V2MoO8 (Cmm2), -1% biaxial strain in the (001) plane; GGA-PBEsol; calculated direct band gap: 1.370 eV
MoTaNbC3 (P-3m1); HSE06 hybrid DFT; ΔE_f: -0.4 eV per atom
Al2Mg6N (Fm-3m, No. 225); WC (remark: without LO-TO splitting); highest Γ-point phonon frequency: 459 cm^-1
ordered ZrTe0.25Se0.75 (I4mm, No. 107); r²SCAN+D3(BJ); ΔE_f: -1.3 eV per atom